Relaxed structures from a DFT study of interstitial H near the interface of SiO2 on the polar faces of 4H-SiC (model 3)

They can include metastable forms and reference structures, such as a clean host or a free molecule. Learned potentials proposed many of the starting structures, and made any amorphous part.

A periodic cell (C91H9O62Si119, charge -1), relaxed in HSE06:
281
Lattice="11.0972 0 0 -0.4268 11.089 0 -0.2774 0.1456 26.3739" pbc="T T T"
C 4.104 4.493 0.613
C 3.261 7.483 0.594
C 8.02 0.789 0.685
C 5.015 1.525 0.713
C 10.116 3.013 0.743
C 7.12 3.765 0.686
C 5.496 9.645 0.691
C 0.025 0.054 0.761
C 1.943 2.181 0.76
C 1.139 5.22 0.757
C 9.282 5.968 0.802
C 6.298 6.709 0.772
C 0.321 8.172 0.803
C 8.5 8.979 0.825
C 2.399 10.411 0.843
Si 9.759 1.264 1.292
Si 6.723 2.027 1.323
Si 3.7 2.75 1.251
Si 8.834 4.243 1.334
Si 5.832 4.981 1.315
Si 2.851 5.739 1.277
Si 4.997 7.94 1.314
Si 4.174 10.884 1.297
Si 0.713 3.496 1.353
Si -0.119 6.455 1.381
Si 8.015 7.204 1.362
Si 2.017 8.657 1.384
Si 10.216 9.445 1.421
Si 7.163 10.182 1.381
Si 1.613 0.543 1.635
C 9.716 1.274 3.208
C 6.714 2.02 3.207
C 3.709 2.759 3.173
C 0.734 3.496 3.24
C 8.84 4.235 3.223
C 5.844 4.978 3.201
C 2.873 5.729 3.184
C 8.002 7.215 3.241
C 4.996 7.939 3.207
C 7.153 10.161 3.248
C 4.156 10.885 3.207
C -0.111 6.458 3.259
C 2.029 8.663 3.267
C 10.164 9.424 3.292
C 1.602 0.54 3.421
Si 8.426 2.507 3.847
Si 5.424 3.254 3.831
Si 2.447 3.999 3.839
Si 7.562 5.473 3.848
Si 4.571 6.213 3.843
Si 6.289 0.296 3.859
Si 3.333 1.046 3.898
Si 0.298 1.79 3.917
Si 10.55 4.734 3.87
Si 1.599 6.941 3.88
Si 9.712 7.693 3.89
Si 6.709 8.431 3.861
Si 3.732 9.166 3.874
Si 8.867 10.65 3.884
Si 0.756 9.881 3.954
C 6.291 0.292 5.747
C 8.425 2.509 5.739
C 5.432 3.253 5.724
C 2.453 3.997 5.735
C 7.565 5.473 5.737
C 4.577 6.213 5.734
C 6.709 8.427 5.749
C 3.32 1.042 5.777
C 0.307 1.782 5.789
C 10.558 4.737 5.755
C 1.602 6.946 5.766
C 9.706 7.691 5.774
C 3.731 9.169 5.764
C 0.75 9.893 5.819
C 8.857 10.643 5.768
Si 1.599 0.546 6.408
Si 9.699 1.28 6.393
Si 6.713 2.02 6.362
Si 3.733 2.771 6.381
Si 0.745 3.512 6.386
Si 8.849 4.24 6.367
Si 5.856 4.98 6.362
Si 2.879 5.717 6.385
Si -0.105 6.461 6.394
Si 7.993 7.197 6.379
Si 5.005 7.931 6.387
Si 2.032 8.664 6.418
Si 10.131 9.41 6.42
Si 7.145 10.148 6.385
Si 4.163 10.891 6.396
C 6.711 2.017 8.237
C 8.856 4.245 8.24
C 5.854 4.979 8.241
C 1.593 0.543 8.289
C 9.7 1.274 8.259
C 3.727 2.768 8.257
C 0.75 3.512 8.26
C 2.878 5.719 8.268
C -0.097 6.473 8.273
C 7.998 7.2 8.255
C 5.004 7.925 8.271
C 2.03 8.67 8.298
C 10.133 9.414 8.3
C 7.147 10.141 8.267
C 4.156 10.887 8.271
Si 10.975 0.053 8.932
Si 7.992 0.785 8.887
Si 5.002 1.532 8.89
Si 2.022 2.274 8.904
Si 10.136 2.998 8.87
Si 7.14 3.747 8.858
Si 4.15 4.487 8.906
Si 1.174 5.234 8.912
Si 9.29 5.98 8.88
Si 6.298 6.698 8.895
Si 3.299 7.433 8.934
Si 0.322 8.195 8.947
Si 8.432 8.912 8.931
Si 5.437 9.651 8.898
Si 2.45 10.397 8.922
C 10.138 2.988 10.731
C 7.147 3.749 10.717
C 9.314 5.99 10.745
C 10.964 0.061 10.828
C 7.98 0.778 10.759
C 4.994 1.532 10.767
C 2.014 2.275 10.782
C 4.144 4.485 10.792
C 1.172 5.239 10.8
C 6.308 6.693 10.774
C 3.292 7.428 10.836
C 8.443 8.902 10.833
C 5.436 9.641 10.774
C 2.449 10.401 10.809
C 0.332 8.216 10.854
Si 8.877 4.25 11.291
Si 1.588 0.553 11.421
Si 9.653 1.298 11.437
Si 6.711 2.035 11.364
Si 3.717 2.762 11.432
Si 0.725 3.508 11.39
Si 5.873 4.964 11.385
Si -0.092 6.483 11.446
Si 5.018 7.91 11.404
Si 7.145 10.138 11.4
Si 4.168 10.888 11.4
Si 2.867 5.695 11.483
Si 8.02 7.151 11.452
Si 2.044 8.693 11.501
Si 10.138 9.438 11.513
C 8.938 4.275 13.074
C 6.705 2.028 13.198
C 5.862 4.953 13.225
C 1.586 0.576 13.295
C 9.601 1.315 13.341
C 3.71 2.754 13.314
C 0.7 3.516 13.257
C -0.056 6.508 13.339
C 5.027 7.88 13.27
C 7.134 10.111 13.266
C 4.186 10.879 13.277
C 2.86 5.672 13.434
C 8.031 7.102 13.354
C 2.082 8.718 13.44
C 10.148 9.465 13.465
Si 6.32 0.337 13.795
Si 0.226 1.796 13.811
Si 10.53 4.778 13.85
Si 6.751 8.342 13.839
Si 3.331 1.025 13.87
Si 8.314 2.743 13.937
Si 5.48 3.253 13.937
Si 4.632 6.138 13.878
Si 2.374 3.894 13.992
Si 7.602 5.217 13.959
Si 1.638 6.986 14.035
Si 9.712 7.683 13.989
Si 3.86 9.161 13.972
Si 8.776 10.679 13.984
Si 0.797 9.993 14.055
C 7.735 3.901 15.247
O 6.429 0.491 15.417
O 0.108 1.849 15.424
H 5.233 3.177 15.384
O 3.395 0.864 15.498
O 10.47 4.953 15.485
O 4.817 6.009 15.495
H 9.716 7.655 15.471
O 6.717 8.248 15.465
O 2.069 3.61 15.632
O 4.241 9.135 15.605
O 8.47 10.68 15.623
O 1.724 7.15 15.685
O 1.01 10.251 15.701
H 7.22 3.749 16.182
Si 1.012 2.652 16.479
Si 5.57 8.736 16.492
Si 7.125 11.076 16.452
Si 2.39 0.189 16.564
Si 10.55 4.899 17.081
Si 4.715 6.066 17.084
Si 1.857 6.747 17.246
O 1.699 1.461 17.319
O 6.34 9.919 17.296
O 7.919 1.177 17.464
O -0.009 3.421 17.471
O 3.19 5.904 17.53
O 5.239 7.539 17.528
O 0.631 5.833 17.631
O 5.513 4.865 17.79
O 2.72 10.563 17.794
O 9.349 5.523 17.992
O 1.821 7.888 18.399
Si 7.612 1.662 18.943
O 7.049 3.171 19.007
Si 5.744 4.105 19.186
Si 9.637 6.291 19.411
O 10.515 7.673 19.435
Si 2.587 10.552 19.402
O 4.486 3.185 19.63
O 6.535 0.688 19.682
Si 0.919 8.241 19.705
O 9.001 1.587 19.778
O 1.169 9.851 19.834
O 3.837 9.636 19.907
O 8.182 6.71 19.968
O 3.076 0.954 20.055
O 6.01 5.222 20.324
O 10.387 5.2 20.366
O 5.881 7.876 20.508
Si 3.859 2.192 20.75
Si 6.79 6.566 20.756
Si 4.781 8.948 21.021
O 1.375 7.644 21.158
Si 6.284 0.61 21.287
Si 9.057 1.678 21.379
O 5.032 1.55 21.667
O 2.939 3.065 21.748
O 5.588 10.169 21.738
O 9.443 3.169 21.811
Si 10.355 4.493 21.81
O 10.116 0.644 22.016
O 7.606 1.241 21.977
O 3.82 8.15 22.038
O 2.802 5.716 22.092
O 7.138 6.393 22.335
Si 2.478 7.294 22.287
O 0.706 4.155 22.413
Si 2.303 4.268 22.61
O 9.641 5.516 22.817
O 8.754 9.628 23.283
Si 8.247 5.989 23.423
Si 9.494 11.058 23.461
O 2.031 7.605 23.854
O -0.136 11.042 24.133
O 2.696 4.198 24.198
O 8.658 7.269 24.302
Si 8.062 8.733 24.439
O 9.012 0.817 24.48
O 7.714 4.929 24.492
O 6.457 8.631 24.543
O 5.253 4.103 24.63
O 7.147 2.435 24.68
O 3.966 9.104 24.701
O 5.945 11.11 24.691
O 4.073 6.396 24.774
Si 3.899 4.814 25.118
Si 3.169 7.726 25.056
Si 7.581 0.994 25.209
Si 6.738 3.877 25.208
Si 5.383 9.676 25.213
Si 0.811 0.399 25.585
O 1.353 1.969 25.733
O 8.546 9.407 25.816
O 1.733 10.559 25.809
H 4.744 1.652 25.989
H 9.874 3.18 26.02
H 0.807 5.356 26.033
H 9.033 6.133 26.087
H 6.04 6.857 26.053
H 0.042 8.33 26.081

A periodic cell (C182H17O124Si238, charge +1), relaxed in HSE06:
561
Lattice="10.6704 11.089 0 -11.524 11.089 0 -0.2774 0.1456 26.3739" pbc="T T T"
C 4.114 4.495 0.614
C 3.269 7.486 0.596
C 3.686 15.584 0.611
C 2.843 18.574 0.594
C -0.972 3.014 0.74
C -5.593 9.647 0.69
C 5.503 9.646 0.69
C -3.495 11.879 0.684
C 7.602 11.878 0.681
C -6.499 12.616 0.712
C 4.597 12.615 0.711
C -1.399 14.103 0.743
C -4.394 14.856 0.685
C 6.702 14.854 0.685
C 0.034 0.055 0.758
C 1.952 2.183 0.758
C 1.149 5.222 0.756
C -1.806 5.97 0.801
C -4.791 6.711 0.771
C 6.306 6.711 0.773
C 0.329 8.174 0.802
C -2.589 8.98 0.824
C 8.507 8.98 0.824
C -8.689 10.413 0.842
C 2.407 10.413 0.844
C -0.393 11.144 0.76
C 1.525 13.272 0.759
C 0.721 16.31 0.756
C -2.233 17.058 0.802
C -0.098 19.262 0.801
Si -7.815 13.841 1.245
Si 3.282 13.841 1.244
Si 0.721 3.499 1.346
Si -2.255 4.244 1.327
Si 2.86 5.742 1.272
Si -6.091 7.942 1.308
Si 5.005 7.942 1.309
Si -6.914 10.886 1.29
Si 4.182 10.885 1.291
Si -1.756 12.354 1.285
Si 9.34 12.354 1.283
Si -4.791 13.118 1.316
Si 6.305 13.117 1.316
Si 0.295 14.587 1.348
Si -2.681 15.333 1.33
Si -5.682 16.071 1.31
Si 5.414 16.071 1.308
Si 2.433 16.83 1.27
Si -0.11 6.458 1.375
Si -3.074 7.206 1.356
Si 2.025 8.66 1.381
Si -0.873 9.447 1.415
Si -3.926 10.184 1.375
Si 7.171 10.183 1.374
Si -0.537 17.546 1.376
Si -3.501 18.295 1.356
Si 1.598 19.749 1.378
Si -1.3 20.536 1.414
Si -9.903 11.634 1.629
Si 1.194 11.634 1.632
C 0.742 3.499 3.238
C -2.249 4.237 3.221
C 2.88 5.731 3.185
C -3.086 7.217 3.239
C -6.093 7.942 3.205
C 5.004 7.941 3.206
C -3.935 10.163 3.248
C 7.161 10.162 3.246
C -6.933 10.888 3.205
C 4.164 10.887 3.206
C -1.799 12.365 3.209
C 9.298 12.364 3.206
C -4.801 13.112 3.207
C 6.296 13.11 3.204
C 3.291 13.85 3.171
C -7.806 13.85 3.173
C 0.316 14.587 3.239
C -2.675 15.326 3.224
C -5.67 16.069 3.201
C 5.426 16.069 3.198
C 2.454 16.82 3.182
C -3.513 18.305 3.24
C -0.103 6.46 3.258
C 2.036 8.666 3.268
C -0.924 9.426 3.292
C -0.529 17.548 3.259
C 1.61 19.755 3.265
C -1.352 20.514 3.29
C -9.914 11.632 3.42
C 1.183 11.632 3.422
Si 2.454 4.002 3.83
Si -3.527 5.475 3.838
Si 4.579 6.215 3.834
Si -5.227 11.387 3.85
Si 5.869 11.387 3.849
Si -3.089 13.598 3.84
Si 8.007 13.598 3.837
Si -6.092 14.345 3.822
Si 5.005 14.345 3.82
Si 2.028 15.091 3.829
Si -3.953 16.564 3.84
Si 4.152 17.305 3.832
Si 0.305 1.793 3.907
Si -0.539 4.737 3.86
Si 1.606 6.944 3.873
Si -1.376 7.697 3.882
Si -4.379 8.433 3.852
Si 6.717 8.432 3.851
Si -7.359 9.169 3.863
Si 3.738 9.168 3.865
Si 0.763 9.885 3.949
Si -2.222 10.653 3.877
Si 8.874 10.652 3.874
Si -8.184 12.137 3.888
Si 2.914 12.137 3.889
Si -0.121 12.882 3.911
Si -0.964 15.825 3.863
Si 1.18 18.033 3.871
Si -1.803 18.785 3.882
Si 0.336 20.973 3.945
C 2.458 4 5.735
C -3.525 5.477 5.734
C 4.583 6.215 5.734
C -4.38 8.43 5.747
C 6.716 8.426 5.746
C -5.226 11.384 5.746
C 5.87 11.382 5.742
C -3.09 13.601 5.74
C 8.005 13.601 5.735
C -6.085 14.344 5.725
C 5.012 14.345 5.72
C 2.033 15.09 5.733
C -3.95 16.563 5.738
C 4.156 17.306 5.729
C 0.315 1.787 5.786
C -0.531 4.741 5.753
C 1.608 6.95 5.766
C -1.381 7.696 5.773
C -7.361 9.174 5.758
C 3.736 9.171 5.762
C 0.758 9.9 5.823
C -2.232 10.647 5.769
C 8.864 10.646 5.766
C -8.198 12.134 5.775
C 2.9 12.133 5.775
C -0.111 12.876 5.792
C -0.955 15.828 5.758
C 1.182 18.04 5.764
C -1.81 18.782 5.773
C 0.33 20.987 5.818
Si -4.802 13.111 6.348
Si 6.293 13.11 6.346
Si -5.66 16.072 6.347
Si 5.435 16.073 6.345
Si 0.75 3.515 6.376
Si -2.239 4.243 6.351
Si 2.884 5.72 6.372
Si -0.1 6.465 6.385
Si -3.093 7.2 6.365
Si -6.086 7.936 6.369
Si 5.011 7.934 6.372
Si 2.038 8.668 6.409
Si -0.957 9.414 6.412
Si -3.943 10.149 6.371
Si 7.152 10.147 6.368
Si -6.928 10.893 6.38
Si 4.169 10.892 6.382
Si -9.919 11.638 6.395
Si 1.182 11.641 6.403
Si -1.815 12.372 6.384
Si 9.28 12.372 6.378
Si -7.786 13.862 6.366
Si 3.313 13.862 6.366
Si 0.33 14.603 6.382
Si -2.663 15.332 6.355
Si 2.459 16.81 6.371
Si -0.524 17.554 6.384
Si -3.522 18.288 6.366
Si 1.612 19.757 6.406
Si -1.386 20.502 6.408
C -2.231 4.249 8.233
C -3.086 7.204 8.25
C -4.804 13.109 8.237
C 6.29 13.105 8.229
C 3.306 13.86 8.247
C -2.653 15.336 8.241
C -5.661 16.071 8.24
C 5.433 16.074 8.232
C 0.752 3.515 8.265
C 2.88 5.722 8.267
C -0.093 6.475 8.277
C -6.089 7.933 8.259
C 5.008 7.927 8.266
C 2.033 8.672 8.3
C -0.955 9.419 8.305
C -3.942 10.143 8.264
C 7.153 10.136 8.257
C -6.936 10.891 8.266
C 4.161 10.888 8.265
C -9.925 11.636 8.289
C 1.176 11.641 8.298
C -1.812 12.367 8.263
C 9.283 12.366 8.253
C -7.794 13.859 8.256
C 0.337 14.602 8.271
C 2.456 16.813 8.262
C -0.516 17.565 8.275
C -3.516 18.289 8.254
C 1.608 19.763 8.296
C -1.384 20.505 8.299
Si -4.366 14.842 8.832
Si 6.724 14.84 8.826
Si 2.022 2.277 8.889
Si -0.961 3.001 8.863
Si 4.153 4.492 8.878
Si 1.175 5.238 8.904
Si -1.801 5.979 8.874
Si -4.791 6.71 8.862
Si 6.306 6.706 8.87
Si 3.303 7.437 8.92
Si 0.327 8.195 8.943
Si -2.655 8.914 8.919
Si -5.653 9.654 8.881
Si 5.442 9.654 8.882
Si -8.642 10.399 8.909
Si 2.456 10.4 8.914
Si -0.536 11.145 8.929
Si 10.554 11.143 8.919
Si -3.519 11.873 8.864
Si 7.576 11.868 8.855
Si -6.517 12.621 8.861
Si 4.574 12.623 8.866
Si 1.616 13.37 8.912
Si -1.372 14.09 8.866
Si 3.724 15.576 8.882
Si 0.756 16.328 8.905
Si -2.222 17.071 8.871
Si 2.879 18.526 8.918
Si -0.097 19.286 8.938
Si -3.084 20.002 8.916
C -0.963 2.989 10.741
C -3.942 3.752 10.688
C -4.781 6.715 10.739
C 7.569 11.851 10.726
C 4.564 12.619 10.748
C -1.366 14.08 10.742
C -4.353 14.845 10.709
C 2.007 2.278 10.793
C 4.149 4.489 10.785
C 1.172 5.24 10.806
C -1.782 5.984 10.759
C 3.294 7.429 10.831
C -2.646 8.908 10.834
C 5.439 9.641 10.768
C -5.655 9.65 10.767
C -8.644 10.408 10.806
C 2.452 10.403 10.808
C 10.543 11.149 10.829
C -0.545 11.156 10.841
C -3.528 11.866 10.752
C -6.526 12.625 10.758
C 1.622 13.375 10.819
C 3.716 15.577 10.775
C 0.753 16.333 10.804
C -2.2 17.079 10.753
C -5.209 17.793 10.764
C 2.872 18.523 10.829
C -3.074 19.987 10.831
C 0.333 8.21 10.864
C -0.088 19.305 10.856
Si -2.228 4.247 11.295
Si -5.226 4.984 11.293
Si -4.795 13.12 11.284
Si 6.29 13.107 11.27
Si -2.616 15.344 11.287
Si -5.639 16.069 11.307
Si 0.713 3.518 11.392
Si -3.077 7.158 11.429
Si -6.074 7.916 11.383
Si 5.015 7.916 11.391
Si -3.947 10.137 11.386
Si 7.149 10.133 11.381
Si -6.927 10.884 11.383
Si 4.168 10.889 11.385
Si -9.937 11.636 11.419
Si 1.18 11.649 11.431
Si -1.851 12.389 11.423
Si 9.228 12.379 11.415
Si -7.818 13.851 11.364
Si 0.324 14.606 11.397
Si -0.504 17.575 11.447
Si -3.494 18.245 11.432
Si 2.862 5.706 11.467
Si -0.093 6.481 11.457
Si -9.047 8.696 11.488
Si 2.045 8.699 11.488
Si -0.951 9.44 11.512
Si 3.336 13.866 11.461
Si 2.447 16.791 11.471
Si -1.38 20.523 11.506
C -2.201 4.259 13.115
C -5.244 4.989 13.105
C 6.285 13.084 13.078
C -2.569 15.363 13.099
C -4.815 13.135 13.163
C -5.649 16.037 13.195
C 0.678 3.523 13.27
C -6.065 7.887 13.256
C 5.026 7.869 13.264
C -3.96 10.126 13.26
C 7.136 10.102 13.255
C -6.907 10.89 13.27
C 4.19 10.88 13.268
C -9.943 11.671 13.301
C 1.178 11.684 13.313
C -1.92 12.41 13.349
C 9.171 12.39 13.34
C 0.302 14.613 13.274
C 2.86 5.675 13.428
C -0.065 6.494 13.378
C -3.071 7.111 13.352
C -9.011 8.73 13.428
C 2.08 8.727 13.422
C -7.84 13.844 13.355
C 3.375 13.871 13.439
C 2.444 16.771 13.435
C -0.474 17.597 13.357
C -3.497 18.184 13.36
C -0.946 9.471 13.471
Si -6.112 14.33 13.512
C -1.376 20.549 13.467
Si 0.218 1.798 13.826
Si -2.824 2.659 13.842
Si 6.74 8.347 13.84
Si -4.354 8.357 13.832
Si -5.206 11.417 13.794
Si 5.897 11.422 13.764
Si -0.18 12.897 13.829
Si -0.607 4.77 13.877
Si -3.569 5.267 13.864
Si 4.617 6.146 13.886
Si -8.205 12.079 13.886
Si 2.935 12.115 13.91
Si -3.182 13.798 13.871
Si 5.222 14.391 13.87
Si -0.957 15.874 13.869
Si -3.912 16.349 13.894
Si 4.213 17.231 13.854
Si 2.332 3.933 14.009
Si 1.644 7.008 14.033
Si -1.387 7.692 14.006
Si -7.235 9.159 13.961
Si 3.855 9.163 13.959
Si -2.318 10.674 13.994
Si 8.771 10.661 13.988
Si 1.977 15.003 14.033
Si 1.23 18.092 14.035
Si -1.802 18.773 14.002
Si -10.3 9.99 14.061
Si 0.806 10.001 14.061
C -3.939 3.732 15.084
C -3.888 14.958 15.294
O 0.083 1.876 15.436
O 6.03 11.648 15.376
O -5.06 11.667 15.397
O -0.341 12.972 15.437
O -0.905 4.837 15.507
O -6.212 5.95 15.46
O 4.855 5.926 15.482
H -1.405 7.662 15.487
O 6.707 8.235 15.462
O -4.37 8.271 15.454
O 2.995 11.929 15.53
O -8.119 11.962 15.508
O -1.177 15.988 15.506
H -1.82 18.739 15.483
O 2.048 3.631 15.634
O -6.847 9.15 15.588
O 4.237 9.139 15.585
O -2.632 10.693 15.625
O 8.458 10.674 15.619
O 1.791 7.207 15.664
O 1.014 10.249 15.703
O -10.078 10.261 15.699
H -4.864 14.672 15.71
O 1.635 14.716 15.66
O 1.323 18.28 15.675
H -3.938 3.724 16.168
H -3.257 15.132 16.157
Si 7.114 11.102 16.442
Si 1.004 2.659 16.498
Si -5.522 8.75 16.483
Si 5.556 8.74 16.485
Si -3.97 11.111 16.459
Si 0.591 13.739 16.505
Si -9.127 11.277 16.581
Si 1.973 11.258 16.587
Si -0.592 4.901 17.092
Si 4.707 6.045 17.081
Si -6.343 6.052 17.058
Si -0.938 16.001 17.107
Si 1.866 6.77 17.224
Si 1.473 17.866 17.236
O 6.307 9.945 17.26
O -4.781 9.957 17.27
O 1.271 12.535 17.318
O -9.821 12.556 17.314
O 0.008 3.45 17.489
O 0.584 5.892 17.466
O 3.172 5.875 17.484
O -5.834 7.533 17.492
O 5.212 7.53 17.498
O -3.598 12.298 17.462
O 7.492 12.281 17.455
O -0.42 14.52 17.494
O 2.796 16.999 17.474
O 0.248 16.935 17.575
O 2.722 10.539 17.806
O -8.364 10.565 17.797
O -6.015 15.937 17.782
O 5.112 15.944 17.777
O -1.766 5.506 18.028
O -2.148 16.621 17.992
O 1.833 7.856 18.415
O 1.426 18.976 18.407
Si 7.193 12.745 18.952
Si -3.901 12.762 18.96
O -4.464 14.274 18.996
O 6.633 14.258 18.993
Si -5.776 15.194 19.199
Si 5.326 15.187 19.189
Si -1.464 6.285 19.449
O -0.571 7.654 19.426
Si 2.592 10.542 19.422
Si -8.496 10.553 19.414
Si -1.879 17.388 19.43
O -0.987 18.757 19.416
O -7.03 14.272 19.631
O 4.065 14.266 19.61
Si 0.925 8.227 19.721
O -4.98 11.784 19.679
O 6.117 11.767 19.676
Si 0.509 19.33 19.712
O 1.171 9.837 19.832
O -9.918 9.851 19.824
O -2.508 12.687 19.778
O 8.587 12.67 19.769
O -7.245 9.636 19.903
O 3.843 9.628 19.914
O -2.912 6.71 20
O -8.441 12.047 20.048
O 2.651 12.041 20.049
O -3.339 17.804 19.959
O -5.085 5.22 20.316
O -5.511 16.325 20.313
O -0.684 5.19 20.366
O -1.124 16.287 20.359
O -5.219 7.869 20.505
O 5.888 7.881 20.505
Si 3.437 13.281 20.746
Si -4.313 6.561 20.777
Si -7.661 13.281 20.76
Si -4.727 17.662 20.764
Si -6.308 8.947 21.029
Si 4.788 8.944 21.035
O 1.378 7.634 21.167
O 0.955 18.733 21.16
Si -5.229 11.699 21.291
Si 5.865 11.695 21.287
Si -2.452 12.773 21.386
Si 8.645 12.76 21.376
O -5.493 10.168 21.733
O 5.594 10.168 21.742
O -6.485 12.634 21.666
O 4.613 12.639 21.654
O -8.583 14.153 21.749
O 2.522 14.161 21.735
O -1.642 3.163 21.802
Si -0.732 4.486 21.818
O -2.075 14.268 21.81
Si -1.155 15.586 21.813
O 3.826 8.141 22.042
O -7.276 8.158 22.041
O -1.398 11.736 22.016
O 9.699 11.722 22.009
O -3.909 12.339 21.97
O 7.188 12.332 21.965
O 2.807 5.71 22.096
O 2.385 16.808 22.09
Si 2.485 7.286 22.299
O -4.374 17.479 22.335
Si 2.058 18.384 22.294
O 0.711 4.152 22.429
O -3.977 6.381 22.353
O 0.292 15.245 22.408
Si 2.309 4.264 22.621
Si 1.889 15.359 22.608
O -1.462 5.521 22.797
O -1.867 16.623 22.804
O -2.336 9.631 23.281
O 8.763 9.623 23.281
Si -2.848 5.988 23.429
Si -3.262 17.079 23.425
Si -1.593 11.058 23.461
Si 9.504 11.052 23.458
O 2.034 7.603 23.86
O 1.608 18.695 23.856
O -11.223 11.041 24.129
O -0.125 11.041 24.131
O 2.709 4.193 24.205
O 2.283 15.285 24.194
O -2.429 7.27 24.298
O -2.861 18.356 24.309
Si -3.025 8.734 24.437
Si -3.454 19.822 24.439
O -3.359 4.925 24.502
O -4.63 8.628 24.545
O 6.464 8.63 24.543
O -2.502 11.911 24.478
O 8.593 11.905 24.472
O -3.782 16.006 24.486
O -6.255 15.206 24.627
O 4.841 15.201 24.626
O -7.123 9.105 24.701
O 3.971 9.106 24.701
O -5.141 11.107 24.688
O 5.952 11.109 24.688
O -4.377 13.521 24.68
O 6.726 13.523 24.678
O 4.079 6.4 24.776
O 3.652 17.488 24.773
Si 3.912 4.818 25.117
Si -7.921 7.729 25.056
Si 3.175 7.729 25.058
Si 3.484 15.906 25.113
Si -5.705 9.675 25.209
Si 5.39 9.676 25.209
Si -3.934 12.082 25.205
Si 7.163 12.082 25.202
Si -4.771 14.967 25.203
Si 6.323 14.965 25.206
Si -10.702 11.487 25.579
Si 0.395 11.488 25.581
O 1.363 1.968 25.733
O 0.935 13.058 25.734
O -2.541 9.409 25.815
O 8.554 9.409 25.815
O -9.355 10.556 25.809
O 1.741 10.556 25.811
H -1.215 3.183 26.017
H 0.817 5.36 26.032
H -6.769 12.744 25.988
H 4.326 12.742 25.987
H -1.642 14.271 26.019
H 0.388 16.447 26.032
H -2.054 6.136 26.086
H -5.049 6.859 26.051
H 6.048 6.858 26.052
H 0.051 8.332 26.08
H -2.481 17.223 26.087
H -0.377 19.418 26.079
